Computed values

Formula & Space group & Functional & Remark & Transverse speed of sound in a polycrystal [km/s] & Elastic Debye temperature [K] \\
\hline
Fe$_7$Zr$_6$ & R-3m & GGA-PBEsol & - & 2.510 & 339.2 \\
Sn2Ge4Te5S & Pm & MACE-MPA-0 (machine-learned potential) & - & 1.230 & 130.4 \\
Ni$_3$CoTi$_8$ & C2/m & MACE-MPA-0 (machine-learned potential) & - & 2.927 & 399.8 \\
ordered In$_{0.5}$Ga$_{0.25}$Al$_{0.25}$P$_{0.5}$As$_{0.5}$ & C2 & GGA-PBEsol & - & 2.793 & 321.3 \\
Ni$_4$Pt$_4$Fe & I4/mmm & GGA-PBEsol & - & 2.591 & 370.1 \\
BiIn$_2$Hg$_4$Sr$_2$Sb & Cm & PET-OMAD-S (machine-learned potential) & - & 1.272 & 140.4 \\
Ag$_4$CaBa$_3$Se$_2$Te$_2$F$_4$ & I4mm & SevenNet-l3i5 (machine-learned potential) & - & 1.560 & 181.7 \\
Zn$_8$AgSc$_3$ & P3m1 & PET-OMat-S (machine-learned potential) & - & 2.381 & 309.8 \\
Ca2Ni4AlGa3 & C222 & MACE-MPA-0 (machine-learned potential) & - & 2.392 & 310.1 \\
Cu$_2$HfSc$_3$ & P4mm & GGA-PBEsol & - & 2.444 & 306.2 \\
IrCoLa & Imma & MACE-MPA-0 (machine-learned potential) & - & 1.521 & 195.7 \\
AuIrVNb$_5$ & Pmm2 & r²SCAN & - & 2.855 & 371.1 \\
GaAlPt$_2$Mg & Fmm2 & PET-MAD-S 1.6 (machine-learned potential) & - & 1.855 & 243.2 \\
Rh$_2$Co$_3$Cr$_2$V & C2/m & SevenNet-0 (machine-learned potential) & - & 2.328 & 341.1 \\
FeMn$_3$Ni$_4$ & I4/mmm & PET-OMat-S (machine-learned potential) & doubtful: it relaxed to a cell whose proportions differ from the given one's by over 8% & 2.278 & 332.7 \\
Nb$_2$V$_3$Ta$_9$ & P1 & PET-OMat-S (machine-learned potential) & - & 1.440 & 188.2 \\
Ni$_7$Pt$_2$FeMn & Cm & MACE-MPA-0 (machine-learned potential) & - & 2.777 & 402.3 \\
Os$_2$Mo$_2$V$_3$Ta & Pn-3m & SevenNet-l3i5 (machine-learned potential) & - & 2.045 & 280.9 \\
HfZrN & P2/m & r²SCAN & - & 2.975 & 392.3 \\
CaCoMnGe2 & I-4m2 & GGA-PBEsol & - & 3.017 & 394.9 \\
Y3ScPd8Cu4 & Immm & SevenNet-l3i5 (machine-learned potential) & - & 1.821 & 237.9 \\
Y$_3$Li$_5$ & Amm2 & GGA-PBEsol & - & 2.327 & 266.2 \\
Zn3Cd5Hg2Se2Te8 & Pm & PET-OMat-S (machine-learned potential) & - & 1.629 & 169.1 \\
MgIn2Y3Zn3 & Amm2 & PET-OMAD-S (machine-learned potential) & - & 2.478 & 294.5 \\